Calculated properties

- polar orthorhombic (Pca21) ZrO2 with Mg on 6.25% of the cation sites and compensating vacancies on 3.12% of the O sites, (111) film at 0% biaxial strain, one quasi-random Zr30Mg2O62 cell, single domain, axis 1 the long one and 3 along the polarization as counted from fluorite: r2SCAN (remark: not checked against measurements) stress-form piezoelectric constant (e33) -0.53 C m⁻², stress-form piezoelectric constant (e31) -0.20 C m⁻², stress-form piezoelectric constant (e32) -1.51 C m⁻², stress-form piezoelectric constant (e15) 0.01 C m⁻², stress-form piezoelectric constant (e24) 0.88 C m⁻²
- aqueous cleavage of the Si-C bond of Si(OH)3-CH2Cl (a cluster model of a low-k film, as made or after a plasma) by HF, 3 additional explicit H₂O, etchant at 1 mol L⁻¹, associative reaction path: r2SCAN-D4/SMD//B3LYP-D4 (remark: this method missed its lab check) G_rel of the reactant complex (RC) at 25 °C, with the infinitely separated reactants set to zero 10.4 kJ/mol, ΔG_TS1 vs. isolated reactants (Si–F bond making plus 2 H transfers, T = 25 °C) 47.4 kJ/mol, Gibbs free energy of the intermediate (adduct) relative to the separated reactants at 25 °C 30.9 kJ/mol, Gibbs energy at 25 °C of the second activated complex (Si–C bond scission and 2 hydrogen transfers) taking the separated reactants as zero 133.4 kJ/mol, G_rel of the product complex (25 °C, reference: infinitely separated reactants) -106.2 kJ/mol
- Sn(acac)2 adsorbed on hydroxylated α-Al2O3(0001), with 15.3 bridging OH per nm², coverage 0.73 per nm², intact: rev-vdW-DF2//r2SCAN+rVV10 (remark: not checked against measurements) adsorption energy E_ads (negative = exothermic) -1.32 eV
- Si-O bond-breaking step in wet etching of low-k SiCOH (modeled by the Si(CH₃)₂(OH)-OSiH₃ cluster) by HF in water, 3 additional explicit H₂O, etchant at 1 mol L⁻¹, associative reaction path: r2SCAN-D4/SMD//B3LYP-D4 (remark: this method missed its lab check) G_rel of the reactant complex (RC) at 25 °C, with the infinitely separated reactants set to zero 19.2 kJ/mol, ΔG_TS1 vs. isolated reactants (Si–F bond making plus 3 H transfers, T = 25 °C) 73.8 kJ/mol, ΔG for forming the first intermediate, an adduct, from the separate reactants at 25 °C 71.5 kJ/mol, Gibbs energy ΔG of the 2nd intermediate (addition complex) relative to the infinitely separated reactants at 25 °C 71.4 kJ/mol, G_rel of the product complex (25 °C, reference: infinitely separated reactants) 9.5 kJ/mol
- aqueous cleavage of the Si-Si bond of Si(SiH3)(NH2)(OH)-SiH3 (a cluster model of silicon with nitrogen) by OH⁻, 3 additional explicit H₂O, etchant at 1 mol L⁻¹, associative reaction path: B3LYP-D4/C-PCM (remark: this method missed its lab check) Gibbs energy change at 25 °C on going from the structure at the foot of the ωB97M-V barrier to the one at its top 60.9 kJ/mol
- tetragonal P42/nmc ZrO₂ with Ca and Nb substituting 3.12% and 6.25% of the cations, respectively, fully relaxed Zr₂₉Nb₂CaO₆₄ supercell, one special quasi-random structure: r2SCAN+rVV10 (remark: not checked against measurements) shortest edge length of the pseudo-cubic unit cell 5.080 angstrom, intermediate pseudo-cubic cell parameter 5.093 angstrom, maximum pseudocubic lattice parameter 5.192 angstrom
- vacancy-compensated Ca-doped Pca2₁ Hf₀.₅Zr₀.₅O₂, Ca on 9.38% of cation sites and vacancies on 4.69% of O sites, fully relaxed Zr₁₅Hf₁₄Ca₃O₆₁ supercell, one special quasi-random structure: HSE06 (remark: not checked against measurements; the polar phase is strongly distorted; a more distorted form of the stress-free polar phase is lower; the cell is held, and may deform if free) one third of the trace of the optical dielectric tensor 4.35
- gas-phase dissociation MgCl(OMe) → MgCl + OCH3: CCSD(T)//ωB97X-D3(BJ) (remark: not checked against measurements) bond dissociation energy (BDE) at 0 K 4.16 eV